Calculations on the reaction Al(hfac)(CH3)* → Al(CH3)* + hfac* on Al/Cu-terminated θ-CuAl2(101) (hfac: hexafluoroacetylacetonate) with harmonic transition-state theory on RPBE//rev-vdW-DF2 (remark: the saddle has no imaginary mode on a rigid slab) yield a log10 of the forward rate constant in s⁻¹ (200 °C) of 0.4, a log10 of the forward rate constant in s⁻¹ (300 °C) of 2.7 and a log10 of the forward rate constant in s⁻¹ (400 °C) of 4.3.
With harmonic transition-state theory on rev-vdW-DF2, we obtain for the dissociation step *Al(CH3)Cl2 → *AlCl2 + *CH3 on the (100) facet of Rh (remark: this method missed its lab check on barriers; the saddle is mainly another motion than the bond's breaking) a log10 of the forward rate constant in s⁻¹ (200 °C) of 11.6, a log10 of the forward rate constant in s⁻¹ (300 °C) of 11.6, a log10 of the forward rate constant in s⁻¹ (400 °C) of 11.7, a log10 of the backward rate constant in s⁻¹ (300 °C, per site at unit coverages) of 9.7 and a log10 of the reaction probability per collision from the gas (300 °C) of 0.0.
Calculations on the cleavage of adsorbed SiC(CH3)(NCH3)2 into a surface-bound N,N'-dimethylacetamidinate ligand and one silicon adatom on Ni(111) (Me-amd: N,N'-dimethylacetamidinate) with harmonic transition-state theory on RPBE//rev-vdW-DF2 (remark: the saddle has no imaginary mode on a rigid slab) yield a log10 of the forward rate constant in s⁻¹ (200 °C) of 11.1, a log10 of the forward rate constant in s⁻¹ (300 °C) of 11.4, a log10 of the forward rate constant in s⁻¹ (400 °C) of 11.6 and a log10 of the backward rate constant in s⁻¹ (300 °C, per site at unit coverages) of -4.8.
With harmonic transition-state theory on optB88-vdW//rev-vdW-DF2, we obtain for the elementary step NH3* → NH2* + H* on Br-covered Mo(321) with 7.2 preadsorbed Br atoms per nm² (supercell area of 1.11 nm²) (remark: the same calculation in rev-vdW-DF2 missed its lab check on clean surfaces' barriers) a log10 of the forward rate constant in s⁻¹ (200 °C) of 4.2, a log10 of the forward rate constant in s⁻¹ (300 °C) of 5.7, a log10 of the forward rate constant in s⁻¹ (400 °C) of 6.7 and a log10 of the backward rate constant in s⁻¹ (300 °C, per site at unit coverages) of -2.4.
With harmonic transition-state theory on r²SCAN+rVV10//rev-vdW-DF2, we obtain for the decomposition of Si3H8* to SiH3SiH2* + SiH3* on Si-terminated Mo3Si(110) with an overlayer of 8.9 Si atoms nm⁻² (supercell area of 1.35 nm²) (remark: the same calculation in rev-vdW-DF2 missed its lab check on clean surfaces' barriers) a log10 of the forward rate constant in s⁻¹ (200 °C) of 4.4, a log10 of the forward rate constant in s⁻¹ (300 °C) of 5.6, a log10 of the forward rate constant in s⁻¹ (400 °C) of 6.5, a log10 of the backward rate constant in s⁻¹ (300 °C, per site at unit coverages) of -6.7 and a log10 of the reaction probability per collision from the gas (300 °C) of -6.2.
Calculations on *AlH(CH3)2 + *RuF5 → *AlH(CH3)2F + *RuF4 on the mixed Al/Ru-terminated RuAl(110) surface with harmonic transition-state theory on RPBE//rev-vdW-DF2 (remark: close to its periodic image, so may depend on the cell's size; only an estimate, as no saddle converged) yield a log10 of the forward rate constant in s⁻¹ (200 °C, per site at unit coverages) of 2.4, a log10 of the forward rate constant in s⁻¹ (300 °C, per site at unit coverages) of 4.3, a log10 of the forward rate constant in s⁻¹ (400 °C, per site at unit coverages) of 5.6 and a log10 of the backward rate constant in s⁻¹ (300 °C, per site at unit coverages) of -2.9.
With harmonic transition-state theory on rev-vdW-DF2, we obtain for the reaction TiF4* → TiF3* + F* on Al-terminated γ-TiAl(110) precovered with 3.7 CH3CH(CH2)CH3 per nm² (supercell area of 1.37 nm²) (remark: this method missed its lab check on clean surfaces' barriers; the surface itself rearranges; may include a further rebuilding of the surface; may be too fast, as any rise to the separated fragments isn't counted) a log10 of the forward rate constant in s⁻¹ (200 °C) of 4.3, a log10 of the forward rate constant in s⁻¹ (300 °C) of 5.8 and a log10 of the forward rate constant in s⁻¹ (400 °C) of 6.9.
With harmonic transition-state theory on r²SCAN+rVV10//rev-vdW-DF2, we obtain for Cl transfer from adsorbed CpZrCl3 to adsorbed AlH3, giving CpZrCl2* + AlH3Cl*, on Al-terminated D0₂₃ ZrAl3(110) (remark: the same calculation in rev-vdW-DF2 missed its lab check on barriers; the saddle is mainly another motion than the bond's breaking; further bonds break past the saddle) a log10 of the forward rate constant in s⁻¹ (200 °C, per site at unit coverages) of 7.2, a log10 of the forward rate constant in s⁻¹ (300 °C, per site at unit coverages) of 8.1, a log10 of the forward rate constant in s⁻¹ (400 °C, per site at unit coverages) of 8.8 and a log10 of the backward rate constant in s⁻¹ (300 °C, per site at unit coverages) of 6.6.
Calculations on H2O* → OH* + H* on Ir(211) precovered with 1.8 CH2CHCH2/nm² (supercell area of 1.09 nm²) with harmonic transition-state theory on rev-vdW-DF2 (remark: this method missed its lab check on clean surfaces' barriers) yield a log10 of the forward rate constant in s⁻¹ (200 °C) of 9.2, a log10 of the forward rate constant in s⁻¹ (300 °C) of 9.8, a log10 of the forward rate constant in s⁻¹ (400 °C) of 10.2 and a log10 of the backward rate constant in s⁻¹ (300 °C, per site at unit coverages) of 3.0.
Calculations on the splitting of surface-bound SiH3CH3 into surface-bound SiH2CH3 and one hydrogen adatom on the molybdenum/silicon-terminated (110) face of tetragonal MoSi2 with harmonic transition-state theory on r²SCAN+rVV10//rev-vdW-DF2 (remark: the same calculation in rev-vdW-DF2 missed its lab check on barriers; an earlier saddle may be higher) yield a log10 of the forward rate constant in s⁻¹ (200 °C) of 11.6, a log10 of the forward rate constant in s⁻¹ (300 °C) of 12.0, a log10 of the forward rate constant in s⁻¹ (400 °C) of 12.3, a log10 of the backward rate constant in s⁻¹ (300 °C, per site at unit coverages) of 13.1 and a log10 of the reaction probability per collision from the gas (300 °C) of 0.0.
Calculations on the elementary step CH3CHNCH3* + * → CH3CNCH3* + H* on NiAl(100) with Al termination with harmonic transition-state theory on RPBE//rev-vdW-DF2 yield a log10 of the forward rate constant in s⁻¹ (200 °C) of 10.0, a log10 of the forward rate constant in s⁻¹ (300 °C) of 10.6, a log10 of the forward rate constant in s⁻¹ (400 °C) of 11.1, a log10 of the backward rate constant in s⁻¹ (300 °C, per site at unit coverages) of 8.0 and a log10 of the reaction probability per collision from the gas (300 °C) of 0.0.
Calculations on the reaction SiH3CH3* → CH3* + SiH3* on Si/Ti-terminated C54-TiSi2(131) (axes a < b < c) with harmonic transition-state theory on rev-vdW-DF2 (remark: this method missed its lab check on barriers; a lower path, on which other bonds change too, may exist) yield a log10 of the forward rate constant in s⁻¹ (200 °C) of 0.2, a log10 of the forward rate constant in s⁻¹ (300 °C) of 2.3, a log10 of the forward rate constant in s⁻¹ (400 °C) of 3.7, a log10 of the backward rate constant in s⁻¹ (300 °C, per site at unit coverages) of -0.5 and a log10 of the reaction probability per collision from the gas (300 °C) of -4.0.
Calculations on H transfer from adsorbed CH3OH to the surface, leaving adsorbed CH3O, on Ru(0001) already bearing 1.9 MeCp ligands per square nanometer (supercell area of 1.59 nm²) with harmonic transition-state theory on r²SCAN+rVV10//rev-vdW-DF2 (remark: the same calculation in rev-vdW-DF2 missed its lab check on clean surfaces' barriers) yield a log10 of the forward rate constant in s⁻¹ (200 °C) of 7.7, a log10 of the forward rate constant in s⁻¹ (300 °C) of 8.6, a log10 of the forward rate constant in s⁻¹ (400 °C) of 9.2 and a log10 of the backward rate constant in s⁻¹ (300 °C, per site at unit coverages) of 0.4.
Calculations on the elementary step SiBr2I2* + * → SiBr2I* + I* on Mo5Si3(110) with Si termination with harmonic transition-state theory on optB88-vdW//rev-vdW-DF2 (remark: the same calculation in rev-vdW-DF2 missed its lab check on barriers; a much lower path may exist; DFT didn't follow the whole path) yield a log10 of the forward rate constant in s⁻¹ (200 °C) of -3.6, a log10 of the forward rate constant in s⁻¹ (300 °C) of -0.7, a log10 of the forward rate constant in s⁻¹ (400 °C) of 1.4, a log10 of the backward rate constant in s⁻¹ (300 °C, per site at unit coverages) of -5.1 and a log10 of the reaction probability per collision from the gas (300 °C) of 0.0.
With harmonic transition-state theory on r²SCAN+rVV10//rev-vdW-DF2, we obtain for ligand dissociation Zn(C2H5)(acac)* → acac* + Zn(C2H5)* on the (0001) facet of Co (acac: acetylacetonate) (remark: the same calculation in rev-vdW-DF2 missed its lab check on barriers; a bond is so stretched that an adsorbate may be little more than its pieces; the path may not begin at the reactant's pose; no saddle, as the path falls straight to the products) a log10 of the forward rate constant in s⁻¹ (200 °C) of 12.0, a log10 of the forward rate constant in s⁻¹ (300 °C) of 12.0 and a log10 of the forward rate constant in s⁻¹ (400 °C) of 12.0.
With harmonic transition-state theory on r²SCAN+rVV10//rev-vdW-DF2, we obtain for the reaction Co(tmeda)Cl2* → CoCl2* + tmeda* on Co/Si-terminated CoSi(100) precovered with 14.1 Si per nm² (1.56 nm² cell, tmeda: tetramethylethylenediamine) (remark: the same calculation in rev-vdW-DF2 missed its lab check on clean surfaces' barriers; the surface itself rearranges; an adsorbed state may be short-lived; a lower path, on which other bonds change too, may exist; only an estimate, as no saddle converged; the slab's lower magnetic state isn't used; may be too fast, as any rise to the separated fragments isn't counted; further bonds break past the saddle) a log10 of the forward rate constant in s⁻¹ (200 °C) of 2.8, a log10 of the forward rate constant in s⁻¹ (300 °C) of 4.7 and a log10 of the forward rate constant in s⁻¹ (400 °C) of 6.1.